Simulation summary

compound, space group, system, functional, remark, substitution energy [eV]
trigonal TiMoS2Te2, P3m1, "Ga_Ti center, sublattice concentration 1/4", MACE-MPA-0 (machine-learned potential), doubtful: it includes the strain energy of another functional's geometry, 1.91
MoSeTe, P-6m2, "As substituting for Se, 1 in 8", PET-MAD-S 1.6 (machine-learned potential), doubtful: it includes the strain energy of another functional's geometry, 0.97